Calculated properties

MgSc3Fe8 (R3m), neutral Sc vacancy (next to 12 Fe and 4 Sc), 36-atom cell by PBEsol -> near-Fermi-level density of states (DOS, window half-width ≈ 0.4 eV) 0.994 states/eV per atom, DOS spin polarization near E_F -9.26 %, cell spin magnetic moment 31.87 Bohr magnetons, maximum spin magnetic moment on a single atom 1.631 Bohr magnetons
In3Ga2Al3As8 (Cm), neutral As-on-Al antisite (site 2 of 3), 48-atom cell, from the pure elements by LDA (remark: doubtful: it includes the strain energy of another functional's geometry) -> ΔE_f 1.97 eV
orthorhombic Pd11V (Cmmm, No. 65) by r2SCAN -> E_f -0.14 eV per atom
In2Al3P2As3 (Imm2), (100) surface, 8.1 Å film by r2SCAN+D4 -> electron affinity 4.02 eV